Calculated properties

At the TPSS level, TiTaW2 in F-43m shows an atomic volume of 16 Å³ per atom.